When Pt7Ni in Fm-3m (+2% biaxial strain in the (001) plane) is calculated with DFT (r2SCAN) (remark: doubtful), the magnetic moment is 0.4 μB per atom.